| Crystal | Symmetry | Case | Method | Remark | Result |
|---|---|---|---|---|---|
| L10 NiPt | - | point defect Ag_Ni, 1-in-16 replacement | SevenNet-l3i5 (machine-learned potential) | - | substitution energy 1.00 eV |
| Ga4Al4As7Sb | Cm | point defect Ge_Al (site 4 of 4), 1-in-8 replacement | LDA | doubtful: it includes the strain energy of another functional's geometry | substitution energy 1.62 eV |
| Ta13Mo3 | Amm2 | neutral point defect He_i, Ta-rich limit, 32-atom supercell | r2SCAN+SOC | doubtful: it includes the strain energy of another functional's geometry | formation energy 3.50 eV |
| GaSiO3 | P-31m | - | vdW-DF2 | - | hole mass (harmonic mean over directions) 0.564 m_e |
| Ti4CrN5 | I4/mmm | - | r2SCAN | not the ground state | lattice constant a 2.985 Å; lattice constant c 21.05 Å; density 5.554 g/cm³; mean distance to the nearest neighbour 2.085 Å; shortest distance between two atoms 2.066 Å |
| YTaN2O | Pnma | (001) slab, film thickness 11.0 Å | PBEsol | - | ionization energy 5.06 eV |
| Sc6CoAg2 | Amm2 | neutral Ag vacancy, 27-atom cell, from the pure elements | HSE06 | doubtful: it includes the strain energy of another functional's geometry | formation energy 1.18 eV |
| Cu2CdGeSe4 | Pc | point defect Al_Cd, 1-in-4 replacement | r2SCAN | - | substitution energy 0.15 eV |
| Hf6HgBiPb | P-6 | - | HISS | doubtful | energy of mixing from Hf6HgBi2 and Hf6HgPb2 in the P-62m structure -1.122 meV/atom |
| SrAg2GaSn | Imm2 | (010) surface, 4.5 Å film | vdW-DF3-opt2 | - | density of states within about 0.2 eV of the Fermi level 0.586 states/eV per atom |
| Ga3AlP3As | Pmm2 | Te substituting for P (site 3 of 6), 1 in 12 | LDA | doubtful: it includes the strain energy of another functional's geometry | substitution energy 1.46 eV |
| AlB3P3As | Pm | neutral point defect V_B (next to 4 P), pure-element reservoirs, 32-atom supercell | PBEsol | - | formation energy 1.94 eV |
| Ag2AlBO4 | I-4 | - | r2SCAN+rVV10 | - | volume 10.8 Å³ per atom |
| YCu6Ga6 | C2/m | neutral point defect V_Cu (site 2 of 2), 26 atoms/cell | r2SCAN | - | density of states within about 0.4 eV of the Fermi level 0.266 states/eV per atom |
| PtCu6 | R-3 | - | r2SCAN+SOC | doubtful: it includes the strain energy of another functional's geometry | formation energy -0.08 eV per atom |
| SnGe3S2Se2 | R3m | - | PET-OMat-S (machine-learned potential) | - | volume 23.7 Å³ per atom |